Calculated properties

Formula	Symmetry	System	Functional	Remark	Result
otherwise H-covered Si(110)	-	band of the Si-H stretch of SiH bonded to three Si (2 modes per cell) at the reacting site after the step Cl* + H* → HCl(g) (at two bonded surface atoms (Si-Cl and Si-H)), 1.3 nm² cell	rev-vdW-DF2	not checked against measurements; the product may have lower forms	absolute IR intensity A per cell (E-field perpendicular to the surface) 20 km/mol
Al3Ir	P63/mmc, hexagonal	Ir_i	LAK + defect scattering theory	not checked against measurements; the lattice has imaginary phonons in one or more functionals; may not be converged with the cell's size; a host atom left its site as it relaxed; may depend on the cell's size	isotropic average of the dilute-limit defect resistivity per at.% 88.1 μΩ cm per at.%
the reaction Hdmpd* → dmpd* + H* on Ru(10-15)	-	Hdmpd: 2,4-dimethyl-1,3-pentadiene, dmpd: 2,4-dimethylpentadienyl	optB88-vdW//rev-vdW-DF2	the same calculation in rev-vdW-DF2 missed its lab check	intrinsic activation energy of the surface step, from the adsorbed reactant 0.29 eV; transition-state energy relative to the gas-phase reactant -2.88 eV
gaseous HfHF3	-	name: trifluorohydridohafnium	ωB97M-V//ωB97X-D3(BJ)	-	Hf 5d contribution to the orbital occupied by the extra electron at the optimized anion geometry 54 %; Hf 6s contribution to the orbital occupied by the extra electron at the optimized anion geometry 29 %; H 1s contribution to the orbital occupied by the extra electron at the optimized anion geometry 4 %; proportion of the additional electron's orbital in the relaxed negative ion not described by the free atoms' occupied shells 10 %; rms radius of the added electron's orbital at the anion equilibrium geometry 1.9 Å
polar Pca2₁ HfO2 with cation-site fractions of 3.12% In and 3.12% Ta	-	stress-free, one quasi-random Hf30InTaO64 cell, uniform polarization reversal with oxygen crossing the cation planes, through Pbcm	DFT-r2SCAN	the same calculation in r2SCAN+rVV10 missed its lab check; real films switch at far lower fields	intrinsic E_c from the steepest slope of the path (forward) 18.8 MV/cm; intrinsic coercive field from the maximum slope of the switching path, backward 19.1 MV/cm
otherwise H-terminated GaN(0001) with one Si atom substituted at the nearest equivalent top-layer site not bonded to the reaction site	-	reaction NH3(g) + CH3* → NH2* + CH4(g) (exchange with a surface group; the molecule's H atom bonds to the surface group's C atom, and the rest of the molecule stays on the surface) at a surface Ga atom, H on three top atoms in four, a neighbouring Ga bears H, 1.05 nm² cell	HSE06-D3(BJ)//r²SCAN+rVV10	not checked against measurements	ΔE‡ (from the adsorbed state) 1.54 eV; TS energy vs. separated reactants -0.42 eV; ΔE‡_rev (adsorbed products) 0.22 eV
shorted MIM capacitor with a wurtzite AlN(0001) dielectric and Al(111) electrodes	-	6 cation planes thick, fcc Al strained to fit the film, abrupt single-domain model	RPBE on r²SCAN+rVV10 geometries	not checked against measurements; the film is so thin that its interfaces distort its middle; an electrode reconstructed	E_z in the film (+z along the out-of-plane polarization) 0.7 MV/cm
Ir adatom on the (311) surface of fcc Ir	-	ideal cut	DFT-r2SCAN	not checked against measurements; uses lower magnetic states in which it wasn't relaxed	formation energy referenced to the bulk 0.53 eV
the gas-phase dissociative ionization e⁻ + GeH2 → GeH⁺ + H + 2 e⁻	-	-	CCSD(T)//ωB97X-D3(BJ)	not checked against measurements	thermodynamic energy threshold E_thr at 0 K 10.69 eV
baddeleyite-type HfO2	-	(F_O + H_i) complex, charge +1, spin 1/2, on the O site with 3 Hf at a mean 2.08 Å, about C1 symmetry, nucleus: Hf with 7 O at 2.10 to 2.23 Å and 1 H at 2.34 Å, with the most spin	r²SCAN on HSE06 geometries	hardly checked against measurements for such a metal; this charge is never the stable one; the orbital term is left out, and may be large; the isotropic part lacks core polarization	¹⁷⁷Hf isotropic hyperfine parameter a_iso -11.7 MHz; ¹⁷⁷Hf anisotropic hyperfine parameter b (A∥ = a + 2b) 5.49 MHz
orthorhombic antipolar ZrO2 (space group No. 61, Pbca) containing calcium on 3.12% and molybdenum on 3.12% of its cation sites	-	stress-free, one quasi-random Zr30CaMoO64 cell	DFT-PBEsol	not checked against measurements	energy relative to the polar o-phase (Pca2_1) -11.8 meV per formula unit
TiN(100) (clean surface)	-	reaction Mo(C6H6)2 → C12H11Mo* + H* (by C-H scission, on the surface's metal atoms) at a full inhibitor layer of aniline (bound by aniline → C6H6N* + ½ H2; 4.5 per nm²), 1.78 nm² cell, gas at 10 Pa	transition-state theory on r²SCAN+rVV10	not checked against measurements; a spectator ligand has slipped on or left its metal; a structure isn't fully relaxed; assumes that the H is carried off; other bonds change too; with estimated vibrations	lg(r_net / s⁻¹) per site, competing pathways excluded, T = 150 °C -41.8; lg(r_net / s⁻¹) per site, competing pathways excluded, T = 250 °C -33.8; lg(r_net / s⁻¹) per site, competing pathways excluded, T = 350 °C -28.3
hydrogen-covered Si(001)-(2×1) surface, apart from the reaction site, with one arsenic atom directly underneath that site	-	reaction Si2H6(g) → SiH3* + SiH3* (dissociative adsorption) at the two atoms of one dimer (bare Si and bare Si), 2.36 nm² cell	r²SCAN+rVV10	-	ZPE contribution to the surface reaction barrier E_a, referenced to the adsorbed reactant -0.09 eV; zero-point energy correction to the transition-state energy relative to the separated reactants -0.06 eV; ZPE contribution to the adsorption energy of the precursor state before reaction 0.03 eV; ZPE correction to the reaction energy, separated reactants → product 0.04 eV
gaseous 1-methylcyclopentadiene (MeCpH)	-	C atom (bonded to H and 2 C; C-C 1.35 to 1.46 Å; the lower in binding energy of 2 such), isolated molecule	PBEsol ΔSCF on r²SCAN+rVV10 geometries	-	E_B(C 1s) (E_vac = 0, calibrated to one experimental line) 290.00 eV; C 1s XPS peak shift in binding energy, referenced to C with 4 bonded H neighbours in CH4 vapour -0.84 eV
OH-covered amorphous InGaZnO4 (6.9 nm⁻²)	-	etch step *Zn + *OH + HI(g) → *Zn-I + H2O(g) (HI turning OH into H2O, with its I going to Zn), 1.16 nm² cell	ωB97M-V//r²SCAN+rVV10	not checked against measurements; no saddle was found; one patch of a glass that a learned potential made; the barrier from the intact adsorbed state is unknown; the surface is metastable, as it has a lower form	largest cumulative energy rise from any state to a later one on the reaction and desorption pathway 0.24 eV
polar orthorhombic (space group No. 29, Pca2_1) ZrO2 containing Ta on 12.5% of cation sites and compensating cation-site vacancies on 3.12% of cation sites	-	stress-free, one quasi-random Zr27Ta4O64 cell, lowest unconstrained path found for polarization reversal in 32 formula units	HSE06 on r²SCAN+rVV10 geometries	not checked against measurements	polarization reversal barrier 23.1 meV per formula unit